Q: What does DD-RSH-CAM give for vanadium (V, which isn't a vacancy) on Si's site in beta-Si3N4 [P63/m] (remark: less sure for a partly filled d or f shell; this method missed its lab check)?
A: The transition level above valence band (+1/0) is 1.19 eV, the transition level below conduction band (+1/0) is 5.69 eV, the transition level above valence band (0/-1) is 2.79 eV, the transition level below conduction band (0/-1) is 4.09 eV, the transition level above valence band (-1/-2) is 5.73 eV and the transition level below conduction band (-1/-2) is 1.15 eV.

Task: estimate the r2SCAN with HSE06 band edges result for Sb on Si's site in Si2ON2 [Cmc21] (remark: a charge may not be stable; an unsure finite-size correction; the carriers may be the host's own; the host's gap may be too narrow; this method missed its lab check).
Answer: transition level above valence band (-3/-4) 6.39 eV and transition level below conduction band (-3/-4) 0.23 eV

Task: estimate the r2SCAN result for the Li_Ga–Li_Ga center in β-Ga₂O₃ [No. 12] (minimum-energy configuration at every charge state) (remark: not checked against measurements).
Answer: transition level above valence band (0/-1) 0.88 eV, pressure coefficient of the transition level's height above the valence band (0/-1) -8 meV/GPa and pressure coefficient of the transition level's depth below the conduction band (0/-1) 53 meV/GPa

Q: What does r2SCAN+rVV10 with HSE06 band edges give for interstitial F in GeAsSe [Pnna] (remark: a lower state may be missing)?
A: The transition level above valence band (+1/-1) is 1.06 eV and the transition level below conduction band (+1/-1) is 1.21 eV.

Q: What does DD-RSH-CAM give for a P_Zr center in t-ZrO₂ (remark: this method missed its lab check)?
A: The transition level above valence band (+1/-1) is 5.13 eV and the transition level below conduction band (+1/-1) is 1.54 eV.

Task: estimate the dielectric-dependent range-separated hybrid r2SCAN result for Ga on Sn's site in free-standing monolayer 1T-SnS2 (remark: one charge is never the lowest in HSE06 (negative U); such values missed their lab check).
Answer: transition level above valence band (+1/0) 1.86 eV, transition level below conduction band (+1/0) 1.73 eV, transition level relative to the vacuum level (+1/0) -6.17 eV, transition level above valence band (0/-1) 1.30 eV, transition level below conduction band (0/-1) 2.28 eV and transition level relative to the vacuum level (0/-1) -6.72 eV

Q: What does DD-RSH-CAM give for a Ru_Ti center in ordered PbZr₀.₅Ti₀.₅O₃ [No. 160] (remark: less sure for a partly filled d or f shell; a charge may not be stable; the carriers may be the host's own)?
A: The transition level above valence band (-2/-4) is 4.11 eV and the transition level below conduction band (-2/-4) is 0.28 eV.

Q: What does HSE06 give for N_O in low-density a-InGaZnO₄ (4.75 g/cm³) (fourfold O site in the pristine host, with Ga at 1.86 Å and Zn at 1.96, 2.00 and 2.07 Å) (remark: a learned potential made the glass; not checked against measurements, and a related check on crystals missed; one site in one model)?
A: The transition level above valence band (+1/-1) is 0.97 eV.